{"compound": "HfTiN2", "space_group": "P4/mmm, tetragonal", "method": "r2SCAN meta-GGA", "density of states within about 0.2 eV of the Fermi level [states/eV per atom]": 0.397, "mean Fermi velocity [10⁵ m/s]": 7.605}
{"compound": "In2BiTe3", "system": "(10-10)-oriented film, ~8 Å slab cut parallel to the {211} planes of the cubic parent structure", "method": "DFT (PBEsol)", "remark": "doubtful", "density of states within about 0.2 eV of the Fermi level [states/eV per atom]": 0.463}
{"compound": "Sr2LaTaAs4", "space_group": "C2/m, monoclinic", "system": "(100) surface, 21.4 Å thick film", "method": "r2SCAN meta-GGA", "remark": "doubtful", "density of states within about 0.2 eV of the Fermi level [states/eV per atom]": 0.198}
{"compound": "MoPt2", "space_group": "Immm, orthorhombic", "system": "(001) surface, 16.5 Å thick film", "method": "DFT (PBEsol)", "density of states within about 0.2 eV of the Fermi level [states/eV per atom]": 0.754}
{"compound": "HfMoN2", "space_group": "P-6m2, hexagonal", "system": "(11-20) surface, 8.9 Å thick film", "method": "vdW-DF-C09", "density of states within about 0.2 eV of the Fermi level [states/eV per atom]": 0.608}
{"compound": "CuAuSn", "system": "(001)-oriented film, approximately 13 Å thick, with In on the outermost Sn sites", "method": "AM05", "remark": "doubtful", "density of states within about 0.2 eV of the Fermi level [states/eV per atom]": 0.414}
{"compound": "FeOCl (iron(III) oxychloride)", "space_group": "Pmmn, orthorhombic", "system": "isolated sheet, 2L", "method": "optB88-vdW", "remark": "not the ground state", "density of states within about 0.2 eV of the Fermi level [states/eV per atom]": 0.940, "spin polarisation near the Fermi level [%]": -38.82, "largest spin moment on one atom [μB]": 3.600}
{"compound": "InAl4", "space_group": "I4/mmm, tetragonal", "system": "(110) surface, 4.2 Å thick film", "method": "DFT (PBE)", "remark": "doubtful", "density of states within about 0.2 eV of the Fermi level [states/eV per atom]": 0.566}